{"formula": "bismuth sulphide", "sg": "No. 62", "case": "Cu at an interstitial site", "xc": "the study of a defect (r²SCAN+rVV10, against HSE06's band edges)", "E_f(defect) at EF = (EV + EC)/2 for the most favorable chemical potentials [eV]": -0.26, "interstitial E_f at EF = Eg/2 (elemental chemical potential) [eV]": -0.26}
{"formula": "ordered Mg0.5Hg0.5Te", "sg": "No. 160", "case": "O at an interstitial site", "xc": "the study of a defect (r²SCAN+rVV10, against HSE06's band edges)", "E_f(defect) at EF = (EV + EC)/2 for the most favorable chemical potentials [eV]": 2.64, "interstitial E_f at EF = Eg/2 (elemental chemical potential) [eV]": -1.44}
{"formula": "Ag2MgGeSe4", "sg": "No. 82", "case": "Se interstitial", "xc": "the study of a defect (r²SCAN+rVV10, against HSE06's band edges)", "E_f(defect) at EF = (EV + EC)/2 for the most favorable chemical potentials [eV]": 1.10, "interstitial E_f at EF = Eg/2 (elemental chemical potential) [eV]": 1.09}
{"formula": "tetradymite-type Bi2Te2Se", "case": "Pd at an interstitial site", "xc": "the study of a defect (r²SCAN+rVV10, against HSE06's band edges)", "E_f(defect) at EF = (EV + EC)/2 for the most favorable chemical potentials [eV]": 0.95, "interstitial E_f at EF = Eg/2 (elemental chemical potential) [eV]": 0.47}
{"formula": "Zn3TeS2", "sg": "No. 9", "case": "substitutional I impurity at the Te site", "xc": "the study of a defect (r²SCAN, against HSE06's band edges)", "E_f(defect) at EF = (EV + EC)/2 for the most favorable chemical potentials [eV]": 0.29}
{"formula": "orthorhombic calcium titanium trioxide", "case": "substitutional Mn impurity at the Ti site", "xc": "the study of a defect (r²SCAN, against HSE06's band edges)", "E_f(defect) at EF = (EV + EC)/2 for the most favorable chemical potentials [eV]": -0.21, "mid-gap defect formation energy minimised over sites and allowed chemical potentials [eV]": -0.21}
{"formula": "magnesium zirconium trioxide", "sg": "No. 161", "case": "O interstitial", "xc": "the study of a defect (r²SCAN, against HSE06's band edges)", "E_f(defect) at EF = (EV + EC)/2 for the most favorable chemical potentials [eV]": 2.34, "interstitial E_f at EF = Eg/2 (elemental chemical potential) [eV]": 1.24}
{"formula": "Cu2CdSnSeS3", "sg": "No. 8", "case": "Li at an interstitial site", "xc": "the study of a defect (r²SCAN, against HSE06's band edges)", "E_f(defect) at EF = (EV + EC)/2 for the most favorable chemical potentials [eV]": 0.72, "interstitial E_f at EF = Eg/2 (elemental chemical potential) [eV]": -1.20}
{"formula": "Bi14Mo5O36", "sg": "No. 5", "case": "Cu at an interstitial site", "xc": "the study of a defect (r²SCAN, against HSE06's band edges)", "E_f(defect) at EF = (EV + EC)/2 for the most favorable chemical potentials [eV]": 1.01, "interstitial E_f at EF = Eg/2 (elemental chemical potential) [eV]": 1.01}
{"formula": "Bi7Ta3O18", "sg": "No. 12", "case": "substitutional Fe impurity at the Bi site", "xc": "the study of a defect (r²SCAN, against HSE06's band edges)", "E_f(defect) at EF = (EV + EC)/2 for the most favorable chemical potentials [eV]": 0.82}
{"formula": "ordered Sn0.5Ge0.5O2", "sg": "No. 65", "case": "Li at an interstitial site", "xc": "the study of a defect (r²SCAN, against HSE06's band edges)", "E_f(defect) at EF = (EV + EC)/2 for the most favorable chemical potentials [eV]": -0.19, "interstitial E_f at EF = Eg/2 (elemental chemical potential) [eV]": -2.49}
{"formula": "MgCd2Te3", "sg": "No. 9", "case": "Fe at an interstitial site", "xc": "the study of a defect (r²SCAN+rVV10, against HSE06's band edges)", "E_f(defect) at EF = (EV + EC)/2 for the most favorable chemical potentials [eV]": 2.14, "interstitial E_f at EF = Eg/2 (elemental chemical potential) [eV]": 2.14}
{"formula": "PdSiSe3", "sg": "C2/m", "case": "interstitial Ag", "xc": "the study of a defect (r²SCAN+rVV10, against HSE06's band edges)", "E_f(defect) at EF = (EV + EC)/2 for the most favorable chemical potentials [eV]": 0.83, "interstitial E_f at EF = Eg/2 (elemental chemical potential) [eV]": 0.68}
{"formula": "Ca2Ge7O16", "sg": "No. 117", "case": "substitutional In impurity at the Ge site", "xc": "the study of a defect (r²SCAN, against HSE06's band edges, with one trapped carrier's self-interaction removed)", "E_f(defect) at EF = (EV + EC)/2 for the most favorable chemical potentials [eV]": 1.85}
{"formula": "modified spinel dimagnesium silicate", "case": "substitutional Sb impurity at the Si site", "xc": "the study of a defect (r²SCAN, against HSE06's band edges)", "E_f(defect) at EF = (EV + EC)/2 for the most favorable chemical potentials [eV]": 2.03}
{"formula": "MgZn4Te5", "sg": "P3m1", "case": "P on Te's site", "xc": "the study of a defect (r²SCAN+rVV10, against HSE06's band edges, with one trapped carrier's self-interaction removed)", "E_f(defect) at EF = (EV + EC)/2 for the most favorable chemical potentials [eV]": 0.25}
{"formula": "Hf2(CN2)N2", "sg": "P-3m1", "case": "Pd on Hf's site", "xc": "the study of a defect (r²SCAN, against HSE06's band edges)", "E_f(defect) at EF = (EV + EC)/2 for the most favorable chemical potentials [eV]": 3.87}
{"formula": "MgBeSn2As4", "sg": "I-4", "case": "interstitial P", "xc": "the study of a defect (r²SCAN+rVV10, against HSE06's band edges, with one trapped carrier's self-interaction removed)", "E_f(defect) at EF = (EV + EC)/2 for the most favorable chemical potentials [eV]": 2.48, "interstitial E_f at EF = Eg/2 (elemental chemical potential) [eV]": 2.28}
{"formula": "Cu2HgSnSe3S", "sg": "Cm", "case": "interstitial Li", "xc": "the study of a defect (r²SCAN, against HSE06's band edges)", "E_f(defect) at EF = (EV + EC)/2 for the most favorable chemical potentials [eV]": 0.45, "interstitial E_f at EF = Eg/2 (elemental chemical potential) [eV]": -1.52}
{"formula": "δ-GaSe", "sg": "P63mc", "case": "Pd on Ga's site", "xc": "the study of a defect (r²SCAN+rVV10, against HSE06's band edges)", "E_f(defect) at EF = (EV + EC)/2 for the most favorable chemical potentials [eV]": 1.65}
{"formula": "ordered Mg0.5Zn0.5SnAs2", "sg": "No. 82", "case": "Fe at an interstitial site", "xc": "the study of a defect (r²SCAN+rVV10, against HSE06's band edges)", "E_f(defect) at EF = (EV + EC)/2 for the most favorable chemical potentials [eV]": 1.87, "interstitial E_f at EF = Eg/2 (elemental chemical potential) [eV]": 1.82}
{"formula": "Ga4TiO8", "sg": "No. 12", "case": "Li at an interstitial site", "xc": "the study of a defect (r²SCAN, against HSE06's band edges, with one trapped carrier's self-interaction removed)", "E_f(defect) at EF = (EV + EC)/2 for the most favorable chemical potentials [eV]": -0.78, "interstitial E_f at EF = Eg/2 (elemental chemical potential) [eV]": -3.12}
{"formula": "Ag6GeO4(SO4)", "sg": "No. 141", "case": "substitutional N impurity at the O site", "xc": "the study of a defect (r²SCAN, against HSE06's band edges)", "E_f(defect) at EF = (EV + EC)/2 for the most favorable chemical potentials [eV]": 3.93, "mid-gap defect formation energy minimised over sites and allowed chemical potentials [eV]": 3.93}
{"formula": "Ag2CdSnSe3S", "sg": "No. 8", "case": "O at an interstitial site", "xc": "the study of a defect (r²SCAN+rVV10, against HSE06's band edges)", "E_f(defect) at EF = (EV + EC)/2 for the most favorable chemical potentials [eV]": 1.89, "interstitial E_f at EF = Eg/2 (elemental chemical potential) [eV]": -0.43}